{"compound": "glassy AlF3", "system": "reaction Al(NH3)* + 3 F* → Al vacancy + AlF3(NH3)(g) at a top Al atom (originally bonded to 5 F), 1.39 nm^2 surface supercell", "method": "HSE06-D3(BJ)//r2SCAN+rVV10", "remark": "not checked against measurements; a state may be metastable; one site of one small amorphous model", "desorption energy of the etching product [eV]": 3.47}